Simulation summary

r²SCAN+rVV10 run on α-cristobalite SiO2(101) surface with 4.9 single silanol groups/nm², reaction Sn-O-H* + Sn(NMe2)4 → Sn-O-Sn(NMe2)3* + HNMe2 (next cycle's ligand exchange; following O-H* + SnCl4 → O-SnCl3* + HCl and then O-SnCl3* + H2O → O-SnCl2(OH)* + HCl and then O-SnCl2(OH)* + H2O → O-SnCl(OH)2* + HCl and then O-SnCl(OH)2* + H2O → O-Sn(OH)3* + HCl; the grafted Sn is bonded to one O and one OH of the surface), simulation cell of area 1.63 nm² (remark: this method missed its lab check on barriers; a barrierless path may exist; the starting surface has a lower form) finished: activation barrier (from the adsorbed state) = 0.28 eV, transition-state energy (relative to the separated reactants) = -1.91 eV, reverse barrier (from the adsorbed products) = 0.88 eV, overall barrier (largest rise from any state to a later one, desorption included) = 1.42 eV